* SrAgAl3Ga3 (#99), -0.5% biaxial strain in the (100) plane: PBEsol energy relative to the unstrained cell 0.336 meV/atom, mean in-plane stress, positive in tension -0.611 GPa
* Ag2HgGeSe4 (Pmn21), +1% biaxial strain in the (001) plane: PBEsol energy relative to the unstrained cell 1.191 meV/atom, mean in-plane stress, positive in tension 0.782 GPa